CeThO$_4$(112) slab [I4$_1$/amd] | r2SCAN+rVV10 | surface energy: 1.1 J/m2
Ba$_6$Ti$_3$Te$_2$O$_{18}$ [R$\bar{3}$m] | DFT (r2SCAN) | shear modulus: 80 GPa | Young's modulus: 201 GPa
CaNi$_4$B$_4$(310) slab [P4$_2$/n], without spin polarization | DFT (r2SCAN) | surface energy: 1.6 J/m2
K$_2$CuNbOTe$_3$ [P2$_1$/c] | DFT (r2SCAN) | volume: 31 Å³/atom